DFT results

Compound; Space group; Case; Theory; Remark; DOS within ~0.4 eV of EF [states/eV per atom]
PdNiGe; P4/nmm, #129; -; DFT-r2SCAN; -; 0.209
Ba6ScPbO2; Fm-3m, #225; -; DFT-HSE06; doubtful: the average over energy may be far from the value at the Fermi level itself, and can even change the other way; 0.935
TiNb2Al2; P4/mbm, #127; neutral Ti vacancy, periodic cell with 30 atoms; DFT-HSE06; -; 0.580
MgNiSi3; I4mm, #107; neutral antisite Si on the Mg sublattice, periodic cell with 25 atoms; DFT (LDA); -; 0.308